DFT results

RPBE//rev-vdW-DF2 gives dissociation of adsorbed CO2 into CO* and O* on Si-terminated NbSi2(10-12) an energy of the transition state relative to the gas-phase reactant of 0.55 eV. r2SCAN+rVV10//rev-vdW-DF2 gives the reaction Co(tmeda)Cl2* → CoCl2* + tmeda* on Co(0001) (tmeda: tetramethylethylenediamine) (remark: the same calculation in rev-vdW-DF2 missed its lab check; a lower path, on which other bonds change too, may exist; the barrier may be far too high, as the path may not begin at the reactant's lowest pose; it probably has a faster way to split; only an estimate, as no saddle converged) an energy of the transition state relative to the gas-phase reactant of -1.33 eV. r2SCAN+rVV10//rev-vdW-DF2 gives the reaction Mo(CH2CHCH2)Cp(CO)2* → Mo(CH2CHCH2)(CO)2* + (Cp)* on Mo(110) precovered with 11.4 H per nm² (1.75 nm² surface supercell) (remark: the same calculation in rev-vdW-DF2 missed its lab check on clean surfaces' barriers; a lower path may have been missed; only an estimate, as no saddle converged; DFT didn't follow the whole path) an energy of the transition state relative to the gas-phase reactant of -0.12 eV. rev-vdW-DF2 gives C2H4* → CH2CH* + H* on Ru(0001) precovered with 9.8 CH/nm² (1.02 nm² surface supercell) (remark: this method missed its lab check on clean surfaces' barriers; any barrier to entering the layer is left out) an energy of the transition state relative to the gas-phase reactant of -0.57 eV. RPBE//rev-vdW-DF2 predicts that the reaction Ti(C6H6)2* → Ti(cyclo[CCHCHCHCHCH])(C6H6)* + H* on Si-terminated C49-TiSi2(021) (axes a < c < b) has an energy of the transition state relative to the gas-phase reactant of 1.23 eV. rev-vdW-DF2 gives SiI3OC(CH3)(CHC(CH3)(O))* → SiI2OC(CH3)(CHC(CH3)(O))* + I* on Co/Si-terminated CoSi(100) (remark: this method missed its lab check) an energy of the transition state relative to the gas-phase reactant of -2.52 eV. RPBE//rev-vdW-DF2 gives the elementary step SiCl2F2* → SiClF2* + Cl* on the Si-terminated (011) surface of PtSi (axes b < a < c) an energy of the transition state relative to the gas-phase reactant of 0.89 eV. RPBE//rev-vdW-DF2 predicts that the ligand dissociation step AlH2(Me-amd)(ad) → AlH2(ad) + Me-amd(ad) on iridium (111) (Me-amd: N,N'-dimethylacetamidinate) has an energy of the transition state relative to the gas-phase reactant of -1.60 eV. RPBE//rev-vdW-DF2 predicts that the reaction Al(CH3CH(CH2)CH3)2(iPr-amd)* → Al(CH3CH(CH2)CH3)2* + iPr-amd* on Al-terminated θ-CuAl2(001) (iPr-amd: N,N'-diisopropylacetamidinate) has an energy of the transition state relative to the gas-phase reactant of 1.54 eV. rev-vdW-DF2 predicts that the reaction Rh(cod)(Cp)* → Rh(cyclo[CCHCHCHCH])(cod)* + H* on Rh(111) precovered with 5.1 H per nm² (1.57 nm² cell, cod: 1,5-cyclooctadiene) (remark: this method missed its lab check on clean surfaces' barriers; the barrier may be too high, as the path starts above the reactants' lowest state; any barrier to entering the layer is left out) has an energy of the transition state relative to the gas-phase reactant of -1.00 eV. RPBE//rev-vdW-DF2 predicts that SiCl4* → SiCl3* + Cl* on Ru/Si-terminated RuSi(110) with the CsCl structure (remark: DFT didn't follow the whole path) has an energy of the transition state relative to the gas-phase reactant of 1.51 eV. RPBE//rev-vdW-DF2 predicts that the reaction tmeda* → CH3N(CH3)CH2CHN(CH3)CH3* + H* on Si-terminated NiSi2(111) (tmeda: tetramethylethylenediamine) (remark: the barrier may be too low, as DFT didn't follow the whole path) has an energy of the transition state relative to the gas-phase reactant of 1.43 eV. optB88-vdW//rev-vdW-DF2 gives the decomposition of Si3H8* to SiH3SiH2SiH2* + H* over silicon-terminated tetragonal MoSi2(112) with preadsorbed oxygen (12.1 atoms/nm²) (1.24 nm² surface supercell) (remark: the same calculation in rev-vdW-DF2 missed its lab check on clean surfaces' barriers; the layer has a lower arrangement that the search missed; the surface itself rearranges; may include a further rebuilding of the surface; any barrier to entering the layer is left out; the saddle is mainly another motion than the bond's breaking) an energy of the transition state relative to the gas-phase reactant of -0.02 eV. RPBE//rev-vdW-DF2 gives the reaction Al(CH3)2(Cp)* → Al(CH3)2* + (Cp)* on Al/Co-terminated CoAl(110) (remark: a lower path, on which other bonds change too, may exist; further bonds break past the saddle) an energy of the transition state relative to the gas-phase reactant of 0.31 eV. RPBE//rev-vdW-DF2 gives the elementary step SiCl3I* → SiCl2I* + Cl* at the Ni/Si-terminated (111) surface of NiSi an energy of the transition state relative to the gas-phase reactant of 1.17 eV. optB88-vdW//rev-vdW-DF2 predicts that surface decomposition of SiHI3* to SiI3* + H* on the Si termination of tetragonal-phase WSi2(112) (remark: the same calculation in rev-vdW-DF2 missed its lab check; further bonds break past the saddle) has an energy of the transition state relative to the gas-phase reactant of -0.58 eV. RPBE//rev-vdW-DF2 gives the reaction SiCl4* → SiCl3* + Cl* on Si-terminated Mo5Si3(110) an energy of the transition state relative to the gas-phase reactant of 1.08 eV. r2SCAN+rVV10//rev-vdW-DF2 gives the fragmentation Si3H8(a) → SiH3SiH2(a) + SiH3(a) on (210)-oriented TiSi with silicon termination (axis convention b < c < a) (remark: the same calculation in rev-vdW-DF2 missed its lab check; it probably has a faster way to split) an energy of the transition state relative to the gas-phase reactant of -2.21 eV. rev-vdW-DF2 gives the surface reaction Al(CH3CH(CH2)CH3)2Cl(ads) → Al(CH3CH(CH2)CH3)Cl(ads) + CH3CH(CH2)CH3(ads) on RhAl(110) with mixed Al/Rh termination (remark: this method missed its lab check) an energy of the transition state relative to the gas-phase reactant of -1.64 eV. RPBE//rev-vdW-DF2 gives the elementary step CH3CHCHC(CH3)O* → CH3CCHC(CH3)O* + H* at the Al/Ni-terminated (110) surface of NiAl an energy of the transition state relative to the gas-phase reactant of 1.12 eV.